DFT results

At the HSE06 level, SrMg2Ga2N4 (#8) shows a calculated smallest direct band-gap energy E_g,dir of 3.01 eV, a calculated band gap with SOC of 3.00 eV, a volumetric mass density of 4.78 g/cc and a decomposition energy ΔE_d (compound minus competing phases) of -24 meV per atom. As measured, SrMg2Ga2N4 (tetragonal, I4/m) has a density of 4.77 g/cm³ (173 K, calculated from X-ray cell).
According to HSE06, Pb5TeO8 (P21/c) has a calculated smallest direct band-gap energy E_g,dir of 3.39 eV, a volumetric mass density of 8.63 g/cc and a decomposition energy ΔE_d (compound minus competing phases) of -19 meV per atom.